Calculated properties

| formula | symmetry | case | method | calculated band gap Eg [eV] |
|---|---|---|---|---|
| In7AlP7As | Pm | +1.5% biaxial strain in the (001) plane | HSE06@PBE | 1.18 |